First-principles data

Q: What does phonons alone in r2SCAN, at 300 K give for SrSnAs (P4/nmm)?
A: The electron MFP at room temperature from r²SCAN is 4.9 nm.